DFT results

Calculations on mariinskite (Cr2BeO4) with r2SCAN+U yield a crystal density of 4.63 g/cc and a signed distance to the hull of all other phases (positive above) of -15 meV per atom. In the lab, it shows a density of 4420 kg/m³.